Simulation summary

According to transition-state theory on optB88-vdW//r2SCAN+rVV10 (no better than guessing on published processes), the initial uptake of bis(ethylcyclopentadienyl)ruthenium with no inhibitor on adsorbate-free Ta(110) against model SiOCH (methylated a-SiO2, 2.8 Si-bound CH3 and 1.4 OH per square nanometre) (gas-phase precursor at a pressure of 10 Pa) (remark: r2SCAN+rVV10 missed its lab check on sticking probabilities; first steps on ideal surfaces, not a film's selectivity; one patch of a glass that a learned potential made; the limits are for a further step that takes 1 s or no time; the slab may have a lower form; this approach missed its lab check on selectivity; uptake on SiOCH may be too high; uptake on Ta(110) may be too high) has a lower limit of log10 of the uptake-rate ratio Ta(110)/SiOCH at 150 °C of 14.4 and an upper bound on log10 of the uptake-rate ratio, Ta(110) to SiOCH, at 150 °C of 18.1.